* gas-phase reaction [Y(SMe)3]2 → 2 Y(SMe)3: a collision-limit estimate on PBE0-D3(BJ) (remark: not checked against measurements) log10 of an upper bound on the high-pressure rate constant in s⁻¹ (200 °C) -13.8, log10 of an upper bound on the high-pressure rate constant in s⁻¹ (300 °C) -8.0, log10 of an upper bound on the high-pressure rate constant in s⁻¹ (400 °C) -3.9
* gas-phase reaction La(SiMe3)Cl2 → LaCl2 + SiMe3: a collision-limit estimate on ωB97M-V//PBE0-D3(BJ) (remark: not checked against measurements) log10 of an upper bound on the high-pressure rate constant in s⁻¹ (200 °C) -7.9, log10 of an upper bound on the high-pressure rate constant in s⁻¹ (300 °C) -3.2, log10 of an upper bound on the high-pressure rate constant in s⁻¹ (400 °C) 0.0
* the gas-phase reaction HfH4 → HfH3 + H: a collision-limit estimate on PBE0-D3(BJ) (remark: not checked against measurements) log10 of an upper bound on the high-pressure rate constant in s⁻¹ (200 °C) -17.9, log10 of an upper bound on the high-pressure rate constant in s⁻¹ (300 °C) -11.8, log10 of an upper bound on the high-pressure rate constant in s⁻¹ (400 °C) -7.5
* gas-phase reaction ZnCl(OAc) → ZnCl + OAc: a collision-limit estimate on PBE0-D3(BJ) (remark: not checked against measurements) log10 of an upper bound on the high-pressure rate constant in s⁻¹ (200 °C) -25.7, log10 of an upper bound on the high-pressure rate constant in s⁻¹ (300 °C) -18.0, log10 of an upper bound on the high-pressure rate constant in s⁻¹ (400 °C) -12.6
* gas-phase reaction ZnH(NHtBu) → ZnH + NHtBu: a collision-limit estimate on PBE0-D3(BJ) (remark: not checked against measurements) log10 of an upper bound on the high-pressure rate constant in s⁻¹ (200 °C) -16.5, log10 of an upper bound on the high-pressure rate constant in s⁻¹ (300 °C) -10.4, log10 of an upper bound on the high-pressure rate constant in s⁻¹ (400 °C) -6.2
* gas-phase reaction Hf(NMe2)3(OSiH3) → Hf(NMe2)2(OSiH3) + NMe2: a collision-limit estimate on ωB97M-V//PBE0-D3(BJ) (remark: not checked against measurements) log10 of an upper bound on the high-pressure rate constant in s⁻¹ (200 °C) -23.1, log10 of an upper bound on the high-pressure rate constant in s⁻¹ (300 °C) -15.5, log10 of an upper bound on the high-pressure rate constant in s⁻¹ (400 °C) -10.2
* gas-phase reaction Pb(NMe2)4 → Pb(NMe2)3 + NMe2: a collision-limit estimate on r2SCAN-D4//PBE0-D3(BJ) (remark: not checked against measurements; at the collision or kT/h limit) log10 of an upper bound on the high-pressure rate constant in s⁻¹ (200 °C) 13.0, log10 of an upper bound on the high-pressure rate constant in s⁻¹ (300 °C) 13.1, log10 of an upper bound on the high-pressure rate constant in s⁻¹ (400 °C) 13.1
* the gas-phase reaction SnMe3(NMe2) → SnMe2(NMe2) + Me: a collision-limit estimate on r2SCAN-D4//PBE0-D3(BJ) (remark: not checked against measurements) log10 of an upper bound on the high-pressure rate constant in s⁻¹ (200 °C) -8.3, log10 of an upper bound on the high-pressure rate constant in s⁻¹ (300 °C) -3.7, log10 of an upper bound on the high-pressure rate constant in s⁻¹ (400 °C) -0.4
* gas-phase reaction ZnHBr → ZnBr + H: a collision-limit estimate on PBE0-D3(BJ) (remark: not checked against measurements) log10 of an upper bound on the high-pressure rate constant in s⁻¹ (200 °C) -18.0, log10 of an upper bound on the high-pressure rate constant in s⁻¹ (300 °C) -12.0, log10 of an upper bound on the high-pressure rate constant in s⁻¹ (400 °C) -7.7
* the gas-phase reaction Mn(dmamp)2 → Mn(dmamp) + dmamp, dmamp: 1-dimethylamino-2-methyl-2-propoxo: a collision-limit estimate on ωB97M-V//PBE0-D3(BJ) (remark: not checked against measurements; the functionals disagree widely) log10 of an upper bound on the high-pressure rate constant in s⁻¹ (200 °C) -27.2, log10 of an upper bound on the high-pressure rate constant in s⁻¹ (300 °C) -18.6, log10 of an upper bound on the high-pressure rate constant in s⁻¹ (400 °C) -12.6
* the gas-phase reaction Lu(NMe2)3 → Lu(NMe2)2 + NMe2: a collision-limit estimate on PBE0-D3(BJ) (remark: not checked against measurements) log10 of an upper bound on the high-pressure rate constant in s⁻¹ (200 °C) -15.5, log10 of an upper bound on the high-pressure rate constant in s⁻¹ (300 °C) -9.3, log10 of an upper bound on the high-pressure rate constant in s⁻¹ (400 °C) -5.1
* gas-phase reaction [Sn(OiPr)4]2 → 2 Sn(OiPr)4: a collision-limit estimate on ωB97M(2)//PBE0-D3(BJ) (remark: not checked against measurements) log10 of an upper bound on the high-pressure rate constant in s⁻¹ (200 °C) 4.8, log10 of an upper bound on the high-pressure rate constant in s⁻¹ (300 °C) 7.5, log10 of an upper bound on the high-pressure rate constant in s⁻¹ (400 °C) 9.4
* gas-phase reaction AsBr → As + Br: a collision-limit estimate on r2SCAN-D4//PBE0-D3(BJ) (remark: not checked against measurements) log10 of an upper bound on the high-pressure rate constant in s⁻¹ (200 °C) -15.4, log10 of an upper bound on the high-pressure rate constant in s⁻¹ (300 °C) -10.2, log10 of an upper bound on the high-pressure rate constant in s⁻¹ (400 °C) -6.6
* gas-phase reaction ZnCpMe → ZnCp + Me: a collision-limit estimate on PBE0-D3(BJ) (remark: not checked against measurements) log10 of an upper bound on the high-pressure rate constant in s⁻¹ (200 °C) -14.1, log10 of an upper bound on the high-pressure rate constant in s⁻¹ (300 °C) -8.4, log10 of an upper bound on the high-pressure rate constant in s⁻¹ (400 °C) -4.4
* gas-phase reaction BMe2(StBu) → BMe2 + StBu: a collision-limit estimate on ωB97M-V//PBE0-D3(BJ) (remark: not checked against measurements) log10 of an upper bound on the high-pressure rate constant in s⁻¹ (200 °C) -29.1, log10 of an upper bound on the high-pressure rate constant in s⁻¹ (300 °C) -20.5, log10 of an upper bound on the high-pressure rate constant in s⁻¹ (400 °C) -14.6
* gas-phase reaction Ti(MeCp)(OMe)3 → Ti(MeCp)(OMe)2 + OMe: a collision-limit estimate on CCSD(T)//PBE0-D3(BJ) (remark: not checked against measurements) log10 of an upper bound on the high-pressure rate constant in s⁻¹ (200 °C) -21.0, log10 of an upper bound on the high-pressure rate constant in s⁻¹ (300 °C) -13.9, log10 of an upper bound on the high-pressure rate constant in s⁻¹ (400 °C) -8.9